crystal	system	functional	remark	result
monoclinic HfO2	substitutional Sn impurity at the Hf site next to a substitutional Sn impurity at the Hf site, charge -1, spin 1/2, about C1 symmetry, nucleus: O with 3 Hf at 2.14 to 2.19 Å and 1 Sn at 2.30 Å, 2.3 Å from the atom with the most spin	r2SCAN on HSE06 geometries	this charge is never the stable one; in a test radical the isotropic part was over 25% off the all-electron value	isotropic hyperfine parameter a for ¹⁷O -108 MHz; electron–nuclear dipolar coupling constant T for ¹⁷O (A∥ = A_iso + 2T) -13.0 MHz
θ-Al2O3	substitutional Mg impurity at the Al site next to a substitutional Mg impurity at the Al site, charge 0, spin 1, on the Al site with 6 O at a mean 1.93 Å and the Al site with 6 O at a mean 1.93 Å, about Ci symmetry, nucleus: O with 2 Al at 1.71 to 1.73 Å and 1 Mg at 1.96 Å, 2.85 Å from the atom with the most spin, mean of 2 alike	HSE06	-	isotropic hyperfine parameter a for ¹⁷O -2.08 MHz; electron–nuclear dipolar coupling constant T for ¹⁷O (A∥ = A_iso + 2T) -2.32 MHz; electric quadrupole interaction constant eQV_zz/h of O-17 2.99 MHz; asymmetry parameter of the electric-field-gradient (EFG) tensor 0.33; Voronoi spin population of the atom 0.026 electrons; integrated s spin density inside the atomic PAW sphere 0.001 electrons